CsPbTaO4 (space group Pnma) was studied in HSEsol, where its theoretical VBM–CBM gap equals 5.01 eV.

Within DFT-HSE06, HgBiO₂Cl (space group P4/nmm, tetragonal) is found to have a theoretical VBM–CBM gap of 2.34 eV.

Within r2SCAN+U, Co₂PO₄F (space group I4₁/amd, tetragonal) is found to have a theoretical VBM–CBM gap of 3.40 eV.

Al₄IrLaSi₂ (space group P4/mmm, tetragonal) was studied in DFT-PBE, where its theoretical VBM–CBM gap equals 0.00 eV.